{"formula": "Au7AgSn2Sb2", "sg": "C2/m", "case": "neutral Au vacancy (12-fold site), 24-atom cell", "xc": "r²SCAN", "density of states within about 0.4 eV of the Fermi level [states/eV per atom]": 0.394}
{"formula": "NaIrS2", "sg": "P-3m1", "case": "(11-20) surface, 9.1 Å film", "xc": "SCAN+rVV10", "remark": "doubtful: it includes the strain energy of another functional's geometry", "surface energy [J/m²]": 1.38}
{"formula": "WRh4Pt4", "sg": "I4/mmm", "case": "(110) facet, d_slab = 11.5 Å", "xc": "r²SCAN", "computed band gap [eV]": 0.00}
{"formula": "AuIn2Sn2Sb", "sg": "R-3m", "case": "(11-20) facet, d_slab = 10.7 Å", "xc": "r²SCAN", "mean distance to the nearest neighbour [Å]": 2.890, "distance between the film's outermost nuclei [Å]": 8.762, "shortest distance between two atoms [Å]": 2.758}